DFT results

PBEsol+DMFT predicts that TaNbSi3C5 (space group P3m1) (-2% uniaxial strain along [1-100]) has a highest long-lived on-site d-electron moment in the paramagnetic (PM) phase of 0.107 Bohr magnetons, a highest instantaneous on-site magnetic moment of the d electrons of 1.629 Bohr magnetons and a mass enhancement m*/m of 1.026.
PBEsol+DMFT predicts that MoCu3Se4 (space group P-43m) has a highest long-lived on-site d-electron moment in the paramagnetic (PM) phase of 0.657 Bohr magnetons, a highest instantaneous on-site magnetic moment of the d electrons of 1.846 Bohr magnetons and a mass enhancement m*/m of 1.371.
PBEsol+DMFT gives the yttrium niobium oxide Y5Nb2O12 (space group C2/m) ((001) plane strained biaxially by -1%) a highest long-lived on-site d-electron moment in the paramagnetic (PM) phase of 0.086 Bohr magnetons, a highest instantaneous on-site magnetic moment of the d electrons of 1.413 Bohr magnetons and a mass enhancement m*/m of 1.161.
PBEsol+DMFT gives AgCo4 intermetallic (space group I4/m) a highest long-lived on-site d-electron moment in the paramagnetic (PM) phase of 1.002 Bohr magnetons, a highest instantaneous on-site magnetic moment of the d electrons of 1.666 Bohr magnetons and a mass enhancement m*/m of 2.805.
PBEsol+DMFT gives MnNi2 intermetallic (space group Cm) a highest long-lived on-site d-electron moment in the paramagnetic (PM) phase of 3.435 Bohr magnetons and a highest instantaneous on-site magnetic moment of the d electrons of 3.616 Bohr magnetons.
PBEsol+DMFT predicts that Sc3CoAg2 intermetallic (space group P4/mmm) ((001) plane strained biaxially by +0.75%) has a highest long-lived on-site d-electron moment in the paramagnetic (PM) phase of 0.335 Bohr magnetons, a highest instantaneous on-site magnetic moment of the d electrons of 1.455 Bohr magnetons and a mass enhancement m*/m of 1.205.
PBEsol+DMFT gives Mn3Cu intermetallic (space group Pmmn) (-2.25% [001] uniaxial strain) a highest long-lived on-site d-electron moment in the paramagnetic (PM) phase of 0.947 Bohr magnetons, a highest instantaneous on-site magnetic moment of the d electrons of 2.278 Bohr magnetons and a mass enhancement m*/m of 2.011.
PBEsol+DMFT predicts that Nb5Ni intermetallic (space group Cmmm) has a highest long-lived on-site d-electron moment in the paramagnetic (PM) phase of 0.137 Bohr magnetons, a highest instantaneous on-site magnetic moment of the d electrons of 1.751 Bohr magnetons and a mass enhancement m*/m of 1.172.